cubic Sr2FeTaO6 (Fm-3m, #225)
functional: DFT (r2SCAN)
remark: not the ground state
largest local magnetic moment (spin contribution): 4.077 Bohr magnetons

tetragonal ordered Mg0.5Zn0.5Pd (I4/mmm, #139), neutral N at an interstitial site, 32 atoms/cell
functional: r²SCAN+SOC
N(E) within ~0.4 eV of E_F: 0.241 states/eV per atom

trigonal SrIrCoO6 (P312, #149)
functional: DFT (PBEsol)
remark: without LO-TO splitting
highest-frequency Γ mode without LO–TO splitting: 712 cm⁻¹

cubic IrRh3 (Pm-3m, #221)
functional: PET-MAD-S 1.6 (machine-learned potential)
ΔE_f: 0.00 eV/atom

orthorhombic Pb2CdS3 (1 0 0) surface (Imm2, #44), thickness t = 10.6 Å
functional: r²SCAN+rVV10
electron affinity: 4.14 eV

monoclinic Sr3In4Ge2 (1 1 0) surface (C2/m, #12), thickness t = 12.9 Å
functional: DFT (PBEsol)
N(E) within ~0.2 eV of E_F: 0.271 states/eV per atom

trigonal Fe6Co5Ni (10-10) surface (P-3m1, #164), thickness t = 6.9 Å
functional: hybrid DFT (HSE06)
remark: doubtful: it includes the strain energy of another functional's geometry
surface energy: 2.76 J m-2

MnNi3Zn2 (P-3m1), (10-10) surface, 10.4 Å film
functional: hybrid DFT (HSE06)
remark: doubtful: it includes the strain energy of another functional's geometry
surface energy: 1.89 J m-2

MgCd4SeTe4 (Cm), (010) surface, 9.1 Å film
functional: hybrid DFT (HSE06)
mean nearest-neighbour (NN) spacing: 2.711 Å
film thickness measured between the outermost atomic centers: 7.413 Å
smallest interatomic separation: 2.599 Å

tetragonal FeCo4 (1 1 0) surface (I4/m, #87), thickness t = 8.8 Å
functional: PET-OMat-S (machine-learned potential)
surface energy: 2.51 J m-2

tetragonal Zr2BiO2 (1 0 1) surface (I4/mmm, #139), thickness t = 10.6 Å
functional: DFT (PBEsol)
work function: 2.68 eV

monazite europium(III) phosphate, neutral vacancy on the O sublattice (site 4 of 4), 24-atom cell, μ_i = μ_i(pure element)
functional: DFT (r2SCAN)
formation energy E_f: 3.64 eV

monoclinic Ga6N5As (Cm, #8), neutral vacancy on the N sublattice (site 3 of 5), 24-atom cell, μ_i = μ_i(pure element)
functional: hybrid DFT (HSE06)
remark: doubtful: it includes the strain energy of another functional's geometry
formation energy E_f: 3.20 eV

tetragonal Y5CuIn4 (P4/mmm, #123)
functional: WC
remark: doubtful: it includes the strain energy of another functional's geometry
ΔE_f: -0.48 eV/atom

orthorhombic NbVSi (0 0 1) surface (Pnma, #62), thickness t = 15.7 Å
functional: DFT (r2SCAN)
mean nearest-neighbour (NN) spacing: 2.493 Å
film thickness measured between the outermost atomic centers: 14.17 Å
smallest interatomic separation: 2.431 Å

monoclinic Hf2ZrTi3N6 (Cm, #8), Ti-site Bi (site 3 of 3), 11.1% Bi substitution
functional: HSE12s
remark: doubtful: the cells may differ in a second way, such as a distortion that only some of them made, so their differences needn't come from the stated change
N(E) within ~0.4 eV of E_F: 0.215 states/eV per atom

body-centered cubic sodium (1 1 1) surface, thickness t = 14.5 Å
functional: WC
remark: doubtful: it includes the strain energy of another functional's geometry
surface energy: 0.27 J m-2
observed: Na (bcc, Im-3m): mean surface energy = 0.273 J/m² (polycrystal, ultrasonic measurement)

NbW3S7Te (P3m1), neutral Nb interstitial, 36-atom cell, from the pure elements
functional: MACE-MPA-0 (machine-learned potential)
remark: doubtful: it includes the strain energy of another functional's geometry
formation energy E_f: 2.12 eV

BeGeAs2 (I-42d)
functional: DFT (r2SCAN)
theoretical widest gap in the density of states around E_F: 0.921 eV
theoretical gap between the highest occupied and lowest unoccupied levels: 0.921 eV

tetragonal MnGaAl (P42/mmc, #131)
functional: DFT (PBEsol)
N(E) within ~0.4 eV of E_F: 0.567 states/eV per atom
electron spin polarization in an energy window around E_F: 3.21 %
largest local magnetic moment (spin contribution): 1.350 Bohr magnetons

monoclinic Mn4FeNi5 (C2/m, #12)
functional: MACE-MPA-0 (machine-learned potential)
K_0: 153 GPa

orthorhombic Pt3NiCuAl7 (Amm2, #38), neutral vacancy on the Al sublattice (site 4 of 5), 24 atoms/cell
functional: DFT (r2SCAN)
N(E) within ~0.4 eV of E_F: 0.403 states/eV per atom

hexagonal Mo2Ga2C (P63/mmc, #194), Ga-site Si, substitution level 1/16
functional: DFT (PBEsol)
N(E) within ~0.4 eV of E_F: 0.403 states/eV per atom

rhombohedral CaZnSbH (11-20) surface (R3m, #160), thickness t = 6.4 Å
functional: hybrid DFT (HSE06)
ionisation energy: 4.68 eV

V3B2 (P4/mbm), F substituting for B, 1 in 12
functional: hybrid DFT (HSE06)
N(E) within ~0.4 eV of E_F: 0.270 states/eV per atom

VNi2Si3 (R3m)
functional: HISS
N(E) within ~0.4 eV of E_F: 0.294 states/eV per atom

rhombohedral SnZrO3 (R-3, #148), two-dimensional structure, 3 ML
functional: hybrid DFT (HSE06)
electron affinity: 2.29 eV

MnIrPt2 (P4/mmm), neutral Mn-on-Ir antisite, 32-atom cell
functional: PBEsol+DMFT
max. long-lived d moment (PM state): 3.808 Bohr magnetons
largest instantaneous d-shell magnetic moment: 3.934 Bohr magnetons

rhombohedral Mg2Pd4AuBi (R-3m, #166)
functional: MVS
N(E) within ~0.2 eV of E_F: 0.344 states/eV per atom

monoclinic ordered Cs0.2Rb0.8F (0 1 0) surface (C2/m, #12), thickness t = 8.0 Å
functional: hybrid DFT (HSE06)
mean nearest-neighbour (NN) spacing: 2.707 Å
film thickness measured between the outermost atomic centers: 6.337 Å
smallest interatomic separation: 2.665 Å

TaTe4 (P4/mcc), V substituting for Ta, 1 in 8
functional: PBEsol+SOC
remark: doubtful: the moment doesn't fit the electron count, so bands are partly filled on this k-mesh
cell spin magnetic moment: 1.44 Bohr magnetons
largest local magnetic moment (spin contribution): 1.316 Bohr magnetons
maximum on-site orbital magnetic moment (absolute value): 0.003 Bohr magnetons

tetragonal MgY2MnB (P4/mmm, #123)
functional: MACE-MPA-0 (machine-learned potential)
cell volume per atom: 21.0 Å³ per atom